Calculated properties

At the PBEsol level, Al₂CuNi₂ [P3m1, trigonal] shows a lowest zone-center optical phonon frequency (negative if imaginary) of 83.61 1/cm.

According to PBEsol, Cd₄MgS₂Te₃ [R3m, rhombohedral] has a lowest zone-center optical phonon frequency (negative if imaginary) of 22.17 1/cm.

According to rVV10, PdTa₂ [P4/nmm, tetragonal] has a lowest zone-center optical phonon frequency (negative if imaginary) of 80.48 1/cm.

At the SevenNet-0 (machine-learned potential) level, RhFeS₄ [P2₁/c, monoclinic] shows a lowest zone-center optical phonon frequency (negative if imaginary) of 75.96 1/cm.

At the MACE-MPA-0 (machine-learned potential) level, ZrScSr₂O₆ [P2₁/c, monoclinic] shows a lowest zone-center optical phonon frequency (negative if imaginary) of 64.87 1/cm.

According to PBEsol, In₄GeS₃ [I4/mmm, tetragonal] has a lowest zone-center optical phonon frequency (negative if imaginary) of 48.94 1/cm.

According to PET-OMAD-S (machine-learned potential), Al₆ZnAg₃ [P3̄m1, trigonal] has a lowest zone-center optical phonon frequency (negative if imaginary) of 30.33 1/cm.

At the PBEsol level, AlCu₂Ni [R3m, rhombohedral] shows a lowest zone-center optical phonon frequency (negative if imaginary) of 95.97 1/cm.

According to SevenNet-l3i5 (machine-learned potential), CoTi₆Se₂ [P6̄2m, hexagonal] has a lowest zone-center optical phonon frequency (negative if imaginary) of 78.35 1/cm.

According to MACE-MPA-0 (machine-learned potential), Sn₃In₈ [C2/m, monoclinic] (remark: doubtful: it relaxed to a cell whose proportions differ from the given one's by over 8%) has a lowest zone-center optical phonon frequency (negative if imaginary) of 20.84 1/cm.

At the PBEsol level, TlCs₄Cl₅ [I4, tetragonal] shows a lowest zone-center optical phonon frequency (negative if imaginary) of 34.08 1/cm.

According to EAM (force field), Co₂WTi₃ [P4/mmm, tetragonal] has a lowest zone-center optical phonon frequency (negative if imaginary) of 104.2 1/cm.